Simulation summary

Crystal  Space group  System  Method  Remark  Result
2H-tungsten disulfide  No. 194  Zr incorporated on the W sublattice (Zr_W)  HSE06  less sure for a partly filled d or f shell  transition level above valence band (0/-1) 0.22 eV; transition level below conduction band (0/-1) 1.37 eV; transition level above valence band (-1/-2) 0.76 eV; transition level below conduction band (-1/-2) 0.83 eV
4H-silicon carbide  No. 186  Mn incorporated on the Si sublattice (Mn_Si), on the hexagonal site of Si, net spin 4 μB at charge -1 and 5 μB at charge -2  HSE06  -  transition level above valence band (-1/-2) 2.09 eV; transition level below conduction band (-1/-2) 1.05 eV